{"compound": "β-Si3N4 (0001) with surface densities of 6.0 F and 6.0 NH per square nanometre", "system": "recoil ejection of NH from the surface, kick 25° from the outward normal at a random open azimuth to the group NH as a whole, which has 2 N-Si bonds to the surface and whose N lies 1.32 Å below the highest atom, 1.50 nm² cell at 0 K, one trajectory after a recoil of 11.47 eV", "method": "r2SCAN molecular dynamics", "attractive force drawing NH back to the surface after 63.46 fs [eV/Å]": 0.01}